First-principles data

Formula  Symmetry  Case  Functional  Remark  Result  experiment
Cd₃ZnS₂Te₂  Pmm2, no. 25  As replacing Te (As_Te) (next to 2 Cd and 2 Zn), on 1 of 8 sublattice sites  r²SCAN  -  lattice constant a 4.201 Å; b-axis lattice constant 4.332 Å; c-axis lattice parameter 12.26 Å; average bond length at the dopant site (4 nearest neighbors) 2.502 Å; relative variation of the volume per atom -1.665 %  -
diniobium trioxide (Nb₂O₃)  C2/c, no. 15  (110) facet, 8.8 Å thick layer  HSE  -  density of states within about 0.2 eV of the Fermi energy 0.221 states/eV per atom  -
Ni₇PtCu  Fmm2, no. 42  -  GGA-PBEsol  -  formation energy from the elements 0.00 eV atom⁻¹  -
Sr5Ge3  I4/mcm  As substituting for Ge (9-fold site), 1 in 12  r²SCAN  -  substitution energy -1.34 eV  -
alpha-copper divanadate(010) slab  -  10.2 Å thick layer  WC  not the ground state; doubtful: it includes the strain energy of another functional's geometry  surface formation energy 0.48 J m-2  -
MgZr₂Ir₃  P4/mmm, no. 123  Ru replacing Ir (Ru_Ir) (next to 6 Ir, 4 Mg and 4 Zr), on 1 of 12 sublattice sites  HSEsol  -  density of states within about 0.4 eV of the Fermi energy 0.334 states/eV per atom  -
In₃PAs₂(100) slab  Imm2, no. 44  4.3 Å thick layer  r²SCAN  -  surface formation energy 0.50 J m-2  -
MnFeGe  Pmmn  (010) surface, 3.8 Å film  HSE12s  -  highest spin magnetic moment among all atomic sites 4.446 Bohr magnetons  -
Zr₂PbC  P6₃/mmc, no. 194  neutral Pb vacancy defect (Vac_Pb), 32-atom host supercell  GGA-PBEsol  -  density of states within about 0.4 eV of the Fermi energy 0.466 states/eV per atom  -
ZrSnS2Se2  P-3m1  Sb substituting for Sn, 1 in 4  vdW-DF-cx  doubtful: it includes the strain energy of another functional's geometry  substitution energy 1.02 eV  -
CuInSiTe₄  I4̄, no. 82  Co replacing Cu (Co_Cu), on 1 of 5 sublattice sites  r²SCAN  doubtful: the run may have ended in a false, metastable or unconverged electronic or spin state  substitution energy 0.97 eV  -
Mg₄La₂PtLi  Pm, no. 6  -  HSEsol  -  calculated energy band gap 0.00 eV  -
Li₂MgI₄  Cmmm, no. 65  Te replacing I (Te_I) (5-fold site), on 1 of 16 sublattice sites  HISS  -  calculated widest band gap in the vicinity of the Fermi level 2.563 eV; calculated HOMO-LUMO gap 1.527 eV; net spin magnetization integrated over the cell 1 Bohr magnetons; highest spin magnetic moment among all atomic sites 0.515 Bohr magnetons  -
MgHfPd₂  P6₃/mmc, no. 194  Au replacing Pd (Au_Pd), on 1 of 16 sublattice sites  GGA-PBEsol  -  substitution energy 0.19 eV  -
Gd2S3-type yttrium sesquioxide(001) slab  Pnma, no. 62  6.4 Å thick layer  GGA-PBEsol  -  surface formation energy 1.47 J m-2  Y2O3 (cubic, Ia-3): mean surface energy = 1.66 J/m² (surface enthalpy)
HfZr2Ru3  P-3m1  (10-10) surface, 7.9 Å film  HISS  -  density of states within about 0.2 eV of the Fermi energy 0.450 states/eV per atom  -